DFT results

When Ba2PdPt3Sb4 [P-4m2] is calculated with HSE06 hybrid DFT, the theoretical band gap is 0.00 eV.
When La4RhZn [F-43m] is calculated with r2SCAN meta-GGA, the elastic constant (C11) is 65.9 GPa, the elastic constant (C12) is 37.4 GPa and the elastic constant (C44) is 17.3 GPa.
When triclinic Cu3OF5 [P-1, #2] is calculated with r2SCAN meta-GGA, the electron effective mass is 6.60 electron masses.
When orthorhombic NaBeMnSe3 [Cmcm, #63] is calculated with r2SCAN meta-GGA, the theoretical band gap is 0.00 eV.
We ran r2SCAN+rVV10 shifted to the HSE06 gap on Tb3AcS6 [P21/m] (remark: 4f levels left out) and found that its theoretical onset above band gap is 0.79 eV, its onset of direct absorption at 10 per μm is 3.80 eV, its direct absorption at 589 nm is 0.011 per μm and its efficiency of an ideal solar cell 0.5 μm thick by direct absorption is 7.1 %.
We ran r2SCAN meta-GGA on trigonal Sr2Ca7 [P-31m, #162] (remark: metallic, and in good metals electrons carry most of the heat) and found that its bulk over shear modulus is 2.03, its longitudinal sound speed is 3.81 km/s, its transverse sound speed is 2.08 km/s, its mean sound speed is 2.32 km/s, its Debye temperature is 193 K and its minimum lattice thermal conductivity is 0.35 W/(m K).
We ran r2SCAN+rVV10 on cubic trisodium antimonide and found that its mean Bader charge (Na) is 0.78 e and its mean Bader charge (Sb) is -2.33 e.
When double perovskite Gd2ZnTiO6 is calculated with r2SCAN meta-GGA, the largest spin moment within a sphere is 6.85 μB and the best other order less best altermagnet is -0.6 meV per magnetic atom.